Computed values

Ba6Mn2N6O [R-3] was studied in PET-OMat-S (machine-learned potential), where its lowest optical phonon at the zone centre (negative if imaginary) equals 54.15 cm⁻¹.

PdMn2Cr [No. 225] was studied in HSE06 (remark: doubtful: it includes the strain energy of another functional's geometry), where its energy of formation equals -0.18 eV per atom.

CdLi2GeSe2Te2 [No. 39] was studied in r2SCAN, where its energy relative to the Fmm2 order equals 99.88 meV/atom.

Within HSE12s, Ag4Au4Ge [No. 139] is found to have a volume of 17.7 Å³ per atom.

Au5VAs [No. 123] was studied in HSE06 (remark: not the ground state), where its density of states within about 0.2 eV of the Fermi level equals 0.370 states/eV per atom, its spin polarisation near the Fermi level equals 14.37 % and its largest spin moment on one atom equals 2.643 μB.

Within HSE06, In3Pt3Sc2Zr [No. 38] is found to have a theoretical band gap of 0.00 eV.

Zn3Hg2Se2STe2 [No. 1] (Cm order with 46% unlike pairs) was studied in HSE06, where its theoretical band gap equals 0.90 eV.

Within HSE06+D3, Hf4ZrS6Se4 [P3m1] (at 0.5 GPa) is found to have a volume of 23.4 Å³ per atom.

MnFeCo2Ni4 [Pmm2] was studied in PBEsol, where its volume equals 10.7 Å³ per atom.

Within r2SCAN, Mg2Pb3Se4Te [Imm2] is found to have a hole mass (harmonic mean over directions) of 1.011 m_e.

Within HSE06, PtCoTi6 [No. 139] (+2% biaxial strain in the (001) plane) is found to have a volume of 15.8 Å³ per atom.

Within r2SCAN+rVV10, PbSnSeTe [No. 129] (-1.5% biaxial strain in the (001) plane) is found to have a mean in-plane stress, positive in tension of -2.280 GPa.

Within rVV10, Pt4SeS5Te2 [No. 1] is found to have a density of states within about 0.4 eV of the Fermi level of 0.272 states/eV per atom.

Within r2SCAN, ZnCaSr4 [No. 123] (-3.6% biaxial strain in the (001) plane) is found to have a lattice constant a of 3.886 Å, a lattice constant c of 16.89 Å, a density of 2.969 g/cm³, a mean distance to the nearest neighbour of 3.611 Å, a shortest distance from Ca to its first shell of neighbours of 3.886 Å and a longest distance from Ca to its first shell of neighbours of 4.155 Å.

Ni3Nb2Si4 [No. 164] was studied in OFR2, where its volume equals 14.2 Å³ per atom.

Within LDA (VWN), InFeMn6O2 [No. 225] is found to have a net moment of 2.16 μB per atom.

Within MS2, Al2InC [No. 166] is found to have a density of states within about 0.2 eV of the Fermi level of 0.122 states/eV per atom.

CdPb3Se4 [No. 166] was studied in PBEsol, where its hole mass (harmonic mean over directions) equals 0.205 m_e, its shear modulus (Hill average) equals 23.84 GPa, its Young's modulus (Hill average) equals 62.90 GPa, its elastic constant C11 equals 86.46 GPa and its elastic constant C12 equals 42.33 GPa.

Within TASK, XeF4 [I4/m] (+4.5% shear strain between [001] and [110]) is found to have a theoretical smallest direct gap of 4.609 eV.

BiBa2Li2Sb [No. 74] (+1% biaxial strain in the (001) plane) was studied in HSE06, where its volume equals 32.1 Å³ per atom.

Within r2SCAN, KNaLiCu3P2 [R3m] (remark: doubtful) is found to have a reflectance at 589 nm of 30.15 % and an extinction coefficient at 589 nm of 1.268.

Within SOGGA11, ReCu4Te3Se [No. 8] (on the lattice of Cu4MnTe3Se) is found to have a theoretical band gap of 0.00 eV.

Within mBEEF, ZnGeSe [P3m1] (on the lattice of HgGeSe) is found to have a theoretical band gap of 0.00 eV.

C20H28Se4 [No. 2] (on the lattice of C20H28S4) was studied in rVV10 (remark: doubtful: the cell isn't fully relaxed), where its hole mass (harmonic mean over directions) equals 1.132 m_e.

IrKSe2 [No. 166] (on the lattice of KIrS2) was studied in DD-r2SCANH, where its theoretical smallest direct gap equals 2.080 eV.

SrW2O6 [C2/m] was studied in r2SCAN, where its theoretical smallest direct gap equals 1.615 eV.

Within HSE06, BaSr3O8 [Pmm2] (+1.12% shear strain between [001] and [100]) is found to have a reflectance at 589 nm of 6.031 %, a refractive index at 589 nm of 1.651, an extinction coefficient at 589 nm of 0.000, a refractive index at 193 nm of 1.805 and an extinction coefficient at 193 nm of 0.164.

CaCrF6 [R-3] was studied in PBEsol, where its transverse speed of sound in a polycrystal equals 2.206 km/s and its elastic Debye temperature equals 281.9 K.

Within PBEsol, CoCu2Ca2O2S2 [No. 139] is found to have a spin polarisation near the Fermi level of -81.23 % and a largest spin moment on one atom of 1.251 μB.

Zr3TiTe8 [C2/m] was studied in HSE06, where its theoretical band gap equals 0.00 eV.

Pd3Au4Mn2 [No. 12] was studied in PET-OMat-S (machine-learned potential) (remark: not the ground state), where its lowest optical phonon at the zone centre (negative if imaginary) equals 55.16 cm⁻¹.

GaNi5P [No. 123] was studied in HSE03, where its theoretical band gap equals 0.00 eV.